Computed values

With r2SCAN+rVV10, we obtain for Ba2TaS4 [I4/mmm, tetragonal] a bulk modulus B0 of 71 GPa.
Calculations on Tl2Cu2GeTe4 [Fmm2, orthorhombic] with DFT (r2SCAN) yield a bulk modulus B0 of 31 GPa.
With r2SCAN+rVV10, we obtain for ScIn3S6 [R-3, rhombohedral] a bulk modulus B0 of 87 GPa.
Calculations on BaPdIn2Si [I4mm, tetragonal] with DFT (r2SCAN) yield a bulk modulus B0 of 64 GPa.
With DFT (r2SCAN), we obtain for TiNb3C4 [Cmmm, orthorhombic] a bulk modulus B0 of 300 GPa.
Calculations on Pd5AgP [P4/mmm, tetragonal] with DFT (r2SCAN) yield a bulk modulus B0 of 165 GPa.
Calculations on TmCu4Ge2 [P42/mnm, tetragonal] with DFT (r2SCAN) yield a bulk modulus B0 of 124 GPa.
With r2SCAN+U, we obtain for honeycomb layered Na3Co2SbO6 a bulk modulus B0 of 113 GPa.
With DFT (r2SCAN), we obtain for ordered InAs0.75P0.25 [P-43m, cubic] a bulk modulus B0 of 60 GPa.
With DFT (r2SCAN), we obtain for Zr2P3S [P4mm] a bulk modulus B0 of 134 GPa.
Calculations on Y5Si6 [Cmmm, orthorhombic] with DFT (r2SCAN) yield a bulk modulus B0 of 95 GPa.
With DFT (r2SCAN), we obtain for Nb5Ni4P4 [I4/m, tetragonal] a bulk modulus B0 of 228 GPa.
Calculations on Zr3InS [Cmcm, orthorhombic] with DFT (r2SCAN) yield a bulk modulus B0 of 119 GPa.
Calculations on Ta2W3Mo4 [P-3m1, trigonal] with DFT (r2SCAN) yield a bulk modulus B0 of 275 GPa.
With r2SCAN+rVV10, we obtain for CuNbO3F [P-1, triclinic] a bulk modulus B0 of 101 GPa.
With DFT (r2SCAN), we obtain for PtAl16Ti7O40 [Fmm2] a bulk modulus B0 of 202 GPa.
With r2SCAN+rVV10, we obtain for La2RuIn8 [P4/mmm, tetragonal] a bulk modulus B0 of 70 GPa.
Calculations on ThAsS [P4/nmm, tetragonal] with DFT (r2SCAN) yield a bulk modulus B0 of 104 GPa.
Calculations on Sr24MnIr7O48 [P-1] with DFT (r2SCAN) yield a bulk modulus B0 of 99 GPa.
With DFT (r2SCAN), we obtain for Co8Rh15VS32 [R-3m, rhombohedral] a bulk modulus B0 of 104 GPa.
Calculations on Zr2B [R-3m] with DFT (r2SCAN) yield a bulk modulus B0 of 125 GPa.
Calculations on Ag2SnCl6 [R-3, rhombohedral] with r2SCAN+rVV10 yield a bulk modulus B0 of 20 GPa.
Calculations on Ba2Mg15Al2 [R-3m, rhombohedral] with DFT (r2SCAN) yield a bulk modulus B0 of 35 GPa.
With DFT (r2SCAN), we obtain for Ti4ZnGa11 [P4mm, tetragonal] a bulk modulus B0 of 112 GPa.